First-principles data

| crystal | case | theory | remark | result |
|---|---|---|---|---|
| low-density amorphous SiO2 | one CO2 molecule, at one supercell's bottleneck, with a closest O–O contact of 2.93 Å and its centre 2.91 Å from the nearest atom of the empty host | r²SCAN+rVV10 | not checked against measurements; the glass is a bond-switching model; one of the path's saddles is unconfirmed, so the barrier may be too low; the top is approximate, as no saddle converged | bottleneck energy of the easiest permeation path through the glass, relative to the permeant in vacuum -0.32 eV; energy barrier for diffusion along the easiest path through the glass (highest point minus lowest-energy site) 0.12 eV; zero-point energy correction to the permeation barrier 0.02 eV |
| fluorosilicate glass (SiOF) with 7 atomic percent fluorine (model composition Si36F8O68) | one Xe atom, at one cell's bottleneck, in a ring of 10 Si and 10 O atoms, centred 1.55 Å from the nearest atom of the undisturbed glass, closest contact Xe to F 2.80 Å | PBE0-D3(BJ) on r²SCAN+rVV10 geometries | not checked against measurements; the glass is a bond-switching model | bottleneck energy of the easiest permeation path through the glass, relative to the permeant in vacuum 2.11 eV; energy barrier for diffusion along the easiest path through the glass (highest point minus lowest-energy site) 2.39 eV |
| Hf2Si2O5N2 in the amorphous state | one H2 molecule, at one cell's bottleneck, in a ring of 3 Hf, 4 Si, 3 N and 4 O atoms, centred 1.86 Å from the nearest atom of the undisturbed glass, closest contact H to O 2.13 Å | rev-vdW-DF2 on r²SCAN+rVV10 geometries | not checked against measurements; a learned potential made the glass | bottleneck energy of the easiest permeation path through the glass, relative to the permeant in vacuum 0.82 eV; energy barrier for diffusion along the easiest path through the glass (highest point minus lowest-energy site) 0.86 eV |
| amorphous Al3O3N | one triplet O2 molecule, at one cell's bottleneck, centred 1.08 Å from the nearest atom of the undisturbed glass, closest contact O to Al 2.01 Å | rev-vdW-DF2 on r²SCAN+rVV10 geometries | not checked against measurements; a learned potential made the glass; bonds of the glass change; the search can miss sites where the gas takes an electron or reacts; for the intact gas, which may also react with the glass; the gas is partly an ion, which semilocal DFT favours; some of the gas's spin passes to the glass; the barrier is only a lower bound for its path | bottleneck energy of the easiest permeation path through the glass, relative to the permeant in vacuum 3.31 eV; energy barrier for diffusion along the easiest path through the glass (highest point minus lowest-energy site) 1.59 eV |